First-principles data

compound, symmetry, method, result
YPtSn, No. 189, DFT-r2SCAN, density of states at the Fermi level with spin-orbit coupling 0.29 per eV per atom
Mg2Pd5ZnB2, No. 127, DFT-r2SCAN, ε_1 at 633 nm -8.6; imaginary part of the dielectric function at 633 nm 10
Mg3PdZn2, No. 123, DFT-r2SCAN, shortest Mg–Pd distance 2.73 Å; shortest Mg–Zn distance 2.80 Å
Ca2InIrO6, No. 14, DFT-r2SCAN, bulk modulus 162 GPa